Simulation summary

Within HSE06 hybrid DFT, Sr2BeO3 [Cmce] is found to have a theoretical least direct gap of 5.63 eV and a theoretical band gap with spin-orbit coupling of 5.50 eV.
orthorhombic Li2InO2F [Pmmn] (NSP calculation) was studied in r2SCAN meta-GGA, where its theoretical least direct gap equals 3.39 eV.